DFT results

Q: What does r2SCAN meta-GGA give for Tm8C3S6 (space group P-31m)?
A: The modulus of rigidity (G) is 72 GPa and the Young's modulus is 173 GPa.